DFT-PBEsol predicts that Ga on Si's site in CoSi2 [Fm-3m] (remark: not checked against measurements) has a relative formation energy of Ga (most stable site = 0) under extreme Co-rich conditions, at which a native defect forms at no energy cost of 0.00 eV, a relative formation energy of Ga (most stable site = 0) under extreme Si-rich conditions, at which a native defect forms at no energy cost of 0.35 eV and an E_f − E_f,min for Ga sites at mid-range chemical potentials of 0.00 eV.
DFT-r2SCAN gives Ga at the Mo position (Ga_Mo) in MoSi₂ (moly disilicide) [#139] (remark: not checked against measurements; may not be converged with the cell's size) a relative formation energy of Ga (most stable site = 0) under extreme Mo-rich conditions, at which a native defect forms at no energy cost of 7.96 eV, a relative formation energy of Ga (most stable site = 0) under extreme Si-rich conditions, at which a native defect forms at no energy cost of 0.00 eV and an E_f − E_f,min for Ga sites at mid-range chemical potentials of 3.53 eV.